* hexagonal ZrTiSn [No. 189], (10-10) surface, 6.4 Å slab: PBEsol density of states within about 0.2 eV of the Fermi level 1.740 states/eV per atom
* orthorhombic La₃Cu [No. 62], (100) surface, 3.5 Å slab: r²SCAN+SOC density of states within about 0.2 eV of the Fermi level 1.873 states/eV per atom
* tetragonal ZrPd₂Zn₂ [No. 127], (100) surface, 11.0 Å slab: rev-vdW-DF2 density of states within about 0.2 eV of the Fermi level 0.696 states/eV per atom
* Zr2InAl [Pmmm]: PBEsol density of states within about 0.2 eV of the Fermi level 0.743 states/eV per atom, mean Fermi velocity 4.004 10⁵ m/s
* tetragonal Mg₂Hf₂Ti [No. 139], (110) surface, 6.4 Å slab: r²SCAN+SOC density of states within about 0.2 eV of the Fermi level 1.198 states/eV per atom
* cubic ZrRuCoGa [No. 216], (110) surface, 8.6 Å slab: LDA density of states within about 0.2 eV of the Fermi level 0.600 states/eV per atom
* cubic YbPt₃ [No. 221], (111) surface, 4.7 Å slab: PBEsol (remark: doubtful) density of states within about 0.2 eV of the Fermi level 4.360 states/eV per atom
* cubic Y₂C [No. 227], (001) surface, 5.1 Å slab: PBEsol density of states within about 0.2 eV of the Fermi level 0.854 states/eV per atom
* Ba5CaMg4 [P4/mmm], (101) surface, 12.6 Å film: r²SCAN+SOC (remark: doubtful) density of states within about 0.2 eV of the Fermi level 1.178 states/eV per atom
* trigonal Hf₄Sb₂AsP [No. 164], (11-20) surface, 7.6 Å slab: PBEsol density of states within about 0.2 eV of the Fermi level 0.639 states/eV per atom
* RhPt8Al2 [C2/m], (001) surface, 5.9 Å film: r²SCAN+SOC density of states within about 0.2 eV of the Fermi level 0.886 states/eV per atom
* Hf2PdSi2 [C2/m], (010) surface, 7.8 Å film: rev-vdW-DF2 density of states within about 0.2 eV of the Fermi level 0.652 states/eV per atom